Computed values

LaSi2NbO8 [I-4m2] was studied in r²SCAN (remark: doubtful), where its orientationally averaged effective hole mass (harmonic average) equals 1.282 mₑ.
Within BLYP, Sn3Zr3N8 [R-3m] is found to have an orientationally averaged effective hole mass (harmonic average) of 1.051 mₑ.
Within GGA-PBEsol, BaPbSn2O6 [P4/mmm] (+1% uniaxial strain along [001]) (remark: doubtful) is found to have an orientationally averaged effective hole mass (harmonic average) of 1.467 mₑ.
Within LDA, BeBrCl [Pbam] (-1% uniaxial strain along [001]) is found to have an orientationally averaged effective hole mass (harmonic average) of 2.237 mₑ.
Ba2SrTi3O9 [Amm2] (-1.5% biaxial strain in the (001) plane) was studied in GGA-PBEsol (remark: doubtful), where its orientationally averaged effective hole mass (harmonic average) equals 1.262 mₑ.
rhombohedral BiFeO3 [R3c] (at 20 GPa) was studied in PBEsol+U (remark: doubtful), where its orientationally averaged effective hole mass (harmonic average) equals 1.589 mₑ.
Within LDA, ordered W0.5Mo0.5Te2 [Pmmn] (+0.75% uniaxial strain along [001]) is found to have an orientationally averaged effective hole mass (harmonic average) of 1.263 mₑ.
Al2MgSiO6 [P-3m1] (+3% biaxial strain in the (0001) plane, other dimensions held) was studied in PBEsol+D3(BJ), where its orientationally averaged effective hole mass (harmonic average) equals 1.252 mₑ, its elastic strain energy equals 23.57 meV per atom and its average in-plane stress (tensile positive) equals 12.14 GPa.
Within revTPSS, Al5PAs2Sb2 [R3m] is found to have an orientationally averaged effective hole mass (harmonic average) of 0.252 mₑ.
Al2Ga6PAs7 [P3m1] was studied in GGA-PBEsol, where its orientationally averaged effective hole mass (harmonic average) equals 0.148 mₑ.
Within r²SCAN, scheelite HfGeO4 (+6.75% shear strain between [100] and [001]) (remark: doubtful) is found to have an orientationally averaged effective hole mass (harmonic average) of 1.234 mₑ.
Within GGA-PBEsol, ordered Cd0.8Zn0.2Se [I-4m2] is found to have an orientationally averaged effective hole mass (harmonic average) of 0.148 mₑ.
Within r²SCAN, GeSiO4 [I-4] (remark: doubtful) is found to have an orientationally averaged effective hole mass (harmonic average) of 5.259 mₑ.
ordered Sn0.75Ge0.25O2 [P2] was studied in GGA-PBEsol (remark: doubtful), where its orientationally averaged effective hole mass (harmonic average) equals 2.401 mₑ.
Hf2CdMgO6 [R3] was studied in LDA, where its orientationally averaged effective hole mass (harmonic average) equals 1.432 mₑ.
Within GGA-PBEsol, GaIn2ScO6 [R3] is found to have an orientationally averaged effective hole mass (harmonic average) of 1.972 mₑ.
Within rev-vdW-DF2, LiCl [I4/mmm] (remark: doubtful) is found to have an orientationally averaged effective hole mass (harmonic average) of 1.167 mₑ.
Within GGA-PBEsol, B3Ta3N8 [P-6] is found to have an orientationally averaged effective hole mass (harmonic average) of 1.222 mₑ.
Mo4Se3Te5 [Pm] (-3% biaxial strain in the (001) plane, other dimensions held) was studied in PBE+D2 (remark: doubtful), where its orientationally averaged effective hole mass (harmonic average) equals 0.711 mₑ.
Within GGA-PBE, GeSiN2O [Cm] (-1.5% uniaxial strain along [010]) (remark: doubtful) is found to have an orientationally averaged effective hole mass (harmonic average) of 2.620 mₑ.
Within GGA-PBEsol, Al6P2As3Sb [Cm] (on the lattice of Ga6P2As3Sb) (remark: doubtful) is found to have an orientationally averaged effective hole mass (harmonic average) of 0.279 mₑ.
Within r²SCAN+rVV10, Re2O4Cl5 [P1] (+1.5% biaxial strain in the (001) plane) (remark: doubtful) is found to have an orientationally averaged effective hole mass (harmonic average) of 5.365 mₑ.
Within GLLB-SC, GaScO3 [R32] (at 16 GPa) (remark: doubtful) is found to have an orientationally averaged effective hole mass (harmonic average) of 1.512 mₑ.
Within SCAN, Ge6SeTe5 [Cm] (-2% biaxial strain in the (001) plane) is found to have an orientationally averaged effective hole mass (harmonic average) of 0.174 mₑ, an elastic strain energy of 3.136 meV per atom and an average in-plane stress (tensile positive) of -0.487 GPa.
As measured, CdTe (F-43m) has a hole mass of 0.72 m_e. hexagonal CdTe was studied in GGA-PBEsol, where its orientationally averaged effective hole mass (harmonic average) equals 0.143 mₑ.
Within GGA-PBEsol, VCu2KSe4 [Ama2] (-1% biaxial strain in the (100) plane) (remark: doubtful) is found to have an orientationally averaged effective hole mass (harmonic average) of 0.905 mₑ.
Within GGA-PBEsol, YHF2 [P4/mmm] (remark: doubtful) is found to have an orientationally averaged effective hole mass (harmonic average) of 0.764 mₑ.
Li3SbS4 [I-43m] was studied in LAK, where its orientationally averaged effective hole mass (harmonic average) equals 0.850 mₑ.
Zr3HfO8 [Pmm2] (+3% uniaxial strain along [001]) was studied in r²SCAN (remark: doubtful), where its orientationally averaged effective hole mass (harmonic average) equals 1.317 mₑ.
Within rVV10, InGaBN3 [Amm2] (remark: doubtful) is found to have an orientationally averaged effective hole mass (harmonic average) of 0.393 mₑ.
Within GGA-PBE, CsCl-type CsH is found to have an orientationally averaged effective hole mass (harmonic average) of 0.486 mₑ.
Within mBJ, huanzalaite (WMgO4) (-2% biaxial strain in the (010) plane) (remark: doubtful) is found to have an orientationally averaged effective hole mass (harmonic average) of 1.843 mₑ.